First-principles data

Within r2SCAN molecular dynamics, the recoil ejection of SiH3 from the surface of H-terminated Si(110) with an additional 9.6 H per nm² (individual trajectory after a 8.292 eV surface-normal kick toward the vacuum on SiH3 as a whole, linked to the slab by 1 Si–Si bond, its Si located 2.44 Å below the uppermost atom, 1.25 nm² cell at 0 K) is found to have an outward z-displacement of SiH3 at time 53.9 fs of 3.52 Å, an outward z-displacement of SiH3 at time 62.84 fs of 4.04 Å, an outward z-displacement of SiH3 at time 71.94 fs of 4.54 Å, an outward z-displacement of SiH3 at time 82.04 fs of 5.05 Å, an outward z-displacement of SiH3 at time 92.64 fs of 5.53 Å and an outward z-displacement of SiH3 at time 104.45 fs of 6.02 Å.